InCu7O4 (space group C2/m) was studied in GGA-PBE (remark: doubtful: it includes the strain energy of another functional's geometry), where its ΔH_f equals -0.41 eV/atom.

AgAu₄Pd (space group P-6m2) was studied in PET-OMat-S (machine-learned potential), where its bulk modulus B_0 equals 127 GPa.

In₄Se₃S (space group P3m1) (under uniaxial strain of +1% in the [1-100] direction, other dimensions fixed) was studied in r2SCAN+D4, where its computed band gap E_g equals 0.74 eV.

GeTi₃O₈ (space group C222) was studied in GGA-PBEsol, where its crystal density equals 4.253 g/cc, its mean NN distance equals 1.908 Å, its lattice parameter a equals 5.293 Å, its b-axis lattice constant equals 9.596 Å, its unit cell dimension c equals 5.292 Å and its avg. NN distance at the Ge site (6 neighbors) equals 1.899 Å.

Within PBE+D3(BJ), Ga4PBi2Sb (space group I-42m) is found to have a volume per atom of 28.0 Å^3/atom.

Within GGA-PBE, Sr₂CrVO₆ (space group P4/mmm) (P4/mmm ordering, 67% unlike pairs) is found to have a net spin moment of 0.22 μ_B/atom.

MgZr₂TiBi₂ (space group Immm) (-1% biaxial strain parallel to (001)) was studied in GGA-PBE, where its DOS within ~0.2 eV of E_F equals 0.654 states/eV per atom, its energy relative to the unstrained structure equals 2.158 meV atom⁻¹ and its direction-averaged in-plane stress σ_ip (positive for tension) equals -1.452 GPa.

zinc blende TaC was studied in PBE+rVV10L, where its computed band gap E_g equals 0.00 eV.

GeSi₇ (space group R3) (-4.5% biaxial (0001) strain at constant perpendicular cell length) was studied in Tersoff (force field), where its energy relative to the unstrained structure equals 54.91 meV atom⁻¹ and its direction-averaged in-plane stress σ_ip (positive for tension) equals -11.48 GPa.

TaV₂C₃ (space group P-6m2) (in the TaNb₂C₃ lattice) was studied in r²SCAN, where its DOS within ~0.4 eV of E_F equals 0.630 states/eV per atom.

Within HSEsol, ScInGa2O6 (space group R3) is found to have a computed minimum vertical band gap of 4.168 eV.

In the lab, unstrained ScN (rock-salt, Fm-3m) shows a smallest direct gap of 2.1 eV. Within LAK, rock salt ScN (space group Fm-3m) (+1.2% biaxial strain parallel to (001)) is found to have a computed minimum vertical band gap of 1.552 eV.